m-HfO2, Cr_Hf defect, M_tot = 2 μ_B at q = 0, M_tot = 3 μ_B at q = -1 / HSE06 hybrid DFT (remark: such barriers missed their lab check, and real ones can be far lower) / classical electron-capture energy barrier from the crossing of the configuration-coordinate curves, initial charge 0 1.65 eV / E_b (Marcus), electron capture, q = 0 2.06 eV
gaseous 1-dimethylamino-2-methyl-2-propanol (Hdmamp), C atom (bonded to 3 H and C; one of 2 alike), free gas-phase molecule / r2SCAN ΔSCF on r2SCAN+rVV10 geometries / C 1s binding energy (referenced to the vacuum level, calibrated to one measured line) 290.31 eV / C 1s core-level shift with respect to C bound to 4 H atoms in gaseous CH4 -0.53 eV / ΔBE_initial(C 1s) vs. C bonded to 4 H in CH4(g) 0.14 eV / core-hole screening part of the C 1s CLS relative to C coordinated to 4 H in an isolated CH4 molecule -0.67 eV
aqueous cleavage of the Si-H bond of Si(OSiH3)3-H (a cluster model of silicon's native oxide) by two HF, explicit solvation by 3 extra waters, 1 molar etchant in preassociated form, associative channel / ωB97M-V/C-PCM//B3LYP-D4 (remark: this method missed its lab check) / maximum Gibbs energy rise from the reactants or any minimum to a later transition state at 25 °C 105.8 kJ mol⁻¹ / log₁₀(k_TST/s⁻¹) per bond (25 °C, [preassociated etchant] = 1 M) -5.7
gaseous PCl2(OSiMe3), name: dichloro(trimethylsiloxy)phosphine / ωB97M-V//ωB97X-D3(BJ) / energy change of the cation on relaxation from the neutral geometry -0.92 eV
phosphosilicate glass with one P to eight Si (modelled as Si32P4O74), reaction Si-O + HF → Si-F + H-O of one molecule with one Si-O bond, at one 1.61 Å bond picked as typical, with the attacked Si bonded to 4 O, and the leaving O to 2 Si at an angle of 162° to the bond / PBE0-D3(BJ) on r2SCAN+rVV10 geometries (remark: the same calculation in r2SCAN+rVV10 missed its lab check on reaction energies; the glass is a bond-switching model) / reaction energy relative to the gas-phase molecule and the pristine glass (negative = exothermic) -0.06 eV
SiH2Cl on the Si-terminated (111) facet of TiSi2 (C54 structure) after preadsorption of 3.7 N(CH3)2 per nm², 1.36 nm² surface supercell / rev-vdW-DF2 (remark: the layer rearranges into a higher form than its reference, and a lower one may exist) / net Bader charge of the adsorbate -0.28 e / adsorption-induced work function change 0.43 eV / highest harmonic vibrational frequency of the adsorbate 2104 cm-1
non-crystalline InGaZnO4 formed by cooling at 270 kelvin per picosecond, Ga atom (bonded to 4 O; 3.14 Å from the defect) at interstitial H (charge -1; as H on metal; nearest metals In at 1.8 Å, In at 2.8 Å, Zn at 3.1 Å, Ga at 3.1 Å and Zn at 3.3 Å) / r2SCAN meta-GGA (remark: such values missed their lab check; a learned potential made the glass; usually not the lowest form at this charge) / ⁷¹Ga quadrupolar coupling constant C_Q -15.1 MHz / EFG asymmetry parameter η 0.38
a-Al2O3/a-InGa3Zn2O8 interface with a nearby oxygen vacancy, 4.9 Å deep in a-InGa3Zn2O8, measured from interface 1 / HSE06 hybrid DFT (remark: one site in one model; a metastable level; the glass itself may hold the carrier; a lower structure may be missing; this method missed its lab check) / ε(+2/+1) − E_VBM, a-InGa3Zn2O8 2.71 eV
C1 W1 [P-6m2, #187], random substitution of carbon by boron, 24% of C sites, equivalent to 11.8 per 100 total lattice sites / DFT (PBEsol) / typical nearest-neighbour B–B separation 2.87 angstrom / typical distance d(B–C) to the closest C atom 2.86 angstrom / typical distance d(B–W) to the closest W atom 2.21 angstrom / typical nearest-neighbour C–C separation 2.85 angstrom / typical distance d(C–W) to the closest W atom 2.19 angstrom / typical nearest-neighbour W–W separation 2.84 angstrom
an O dangling bond (backed by two Al) near the interface of amorphous Al2O3 on monolayer MoS2, 2.1 Å into the amorphous Al2O3 from interface 2 / HISS (remark: one site in one model; the same calculation in HSE06 missed its lab check) / E_t − E_V (0/-1, ML MoS2) 0.42 eV
a-InZnO (In:Zn = 1:5), O atom (bonded to 1 In and 3 Zn; 3.86 Å from the defect) at interstitial H (charge -1; as H on metal; nearest metals Zn at 1.7 Å, Zn at 1.9 Å, Zn at 2.3 Å, Zn at 2.6 Å and Zn at 3.1 Å) / r2SCAN meta-GGA (remark: not checked against measurements; a learned potential made the glass; usually not the lowest form at this charge; without the cell's charged background, about 0.2 eV higher per unit of positive charge; with the core hole its sign may differ) / initial-state ΔBE(O 1s) vs. the O mean in the defect-free film 0.16 eV / initial-state ΔBE(O 1s) vs. the same atom without the defect 0.01 eV
β-Si3N4(0001) with 6.0 NH2 and 6.0 NH per nm², band of the bend of NH bonded to two Si (mixed with the antisymmetric Si-N stretch of NH bonded to two Si; the higher in wavenumber of 2 such; 9 modes per cell), 1.5 nm² cell / DFT (PBEsol) (remark: not checked against measurements) / infrared intensity per cell for polarization perpendicular to the surface 96 km/mol